First-principles data

Measurements on SrO (Fm-3m) find a C44 of 59 GPa (cubic, single crystal, 300 K).
Task: estimate the r²SCANh result for NaCl-type SrO.
Answer: elastic stiffness coefficient c33 187 GPa, elastic stiffness coefficient c44 56.4 GPa and elastic stiffness coefficient c66 56.4 GPa

In the lab, AlCl3 (C2/m) shows a formation enthalpy of -705.5 kJ/mol (monoclinic, D0_15 type, 298 K).
Task: estimate the RPA result for monoclinic aluminum chloride (AlCl₃) in C2/m (on the r2SCAN+rVV10 structure).
Answer: ΔE_f -1.8 eV atom⁻¹